We ran r2SCAN+rVV10 on AuInMgS2 in P3m1 and found that its formation enthalpy is -0.8 eV atom⁻¹.
When Br12CdCr3Cs3Rb in R-3 is calculated with r2SCAN+rVV10, the formation enthalpy is -1.5 eV atom⁻¹.
We ran r2SCAN+rVV10 on Ag2ZnIn in P4/mmm and found that its ρ_calc is 9.40 g/cm^3, its E_hull (compound itself excluded from the hull) is 45 meV atom⁻¹, its E_coh is 2.68 eV atom⁻¹ and its DOS at E_F is 0.20 per eV per atom.
We ran r2SCAN+DMFT at 600 K with a fixed double counting, paramagnetic on Co2InTi in Fm-3m (double counting: fixed, bands: r2scan, kelvin: 600) and found that its DMFT spectral gap in the paramagnetic state is 0.0 eV and its DMFT long-time local moment along one axis in the paramagnetic state, maximum over sites is 0.50 μB.
We ran r²SCAN on CoSi2Y in Immm and found that its ρ_calc is 5.27 g/cm^3, its E_hull (compound itself excluded from the hull) is 74 meV atom⁻¹, its E_coh is 5.22 eV atom⁻¹ and its DOS at E_F is 0.33 per eV per atom.
When the (20-3) face of MgS4Sb2 in C2/m is calculated with r2SCAN+rVV10, the surface energy is 0.4 J m⁻².
When MnS in R-3m is calculated with r2SCAN+rVV10, the E_hull (compound itself excluded from the hull) is 85 meV atom⁻¹.
We ran r2SCAN+U on CuO2Pd in P4_2/mmc and found that its mean atomic volume is 12 Å³/atom.
When Ba3F12In2 in P4/mbm is calculated with r²SCAN, the formation enthalpy is -3.6 eV atom⁻¹.
We ran r2SCAN+DMFT at 600 K with a fixed double counting on NiTa3Nb2N6 in P-6m2 (double counting: fixed, bands: r2scan, kelvin: 600) and found that its minimum of the magnetic-ion character at the VBM and at the CBM (DMFT, 0 if gapless or if the gap is set by a wide band) is 0.00 %.
When As3AuTh4 in R-3m is calculated with r2SCAN+rVV10, the mean atomic volume is 27 Å³/atom.
We ran OFR2 on AlMn2 in I4/mmm and found that its formation enthalpy is -0.2 eV atom⁻¹.
We ran r2SCAN+U+rVV10 on CoF4Sn in P2_1/c and found that its mean atomic volume is 14 Å³/atom.
When BaCaSb2Te5 in Cmcm (no spin) is calculated with r²SCAN, the mean atomic volume is 35 Å³/atom.
When O5RuSr2 in Cmce is calculated with r²SCAN, the total magnetic moment per atom is 0.0 μ_B/atom.
We ran r²SCAN on AlGaO5Pd in Pnnm and found that its calculated E_g (direct) is 1.06 eV.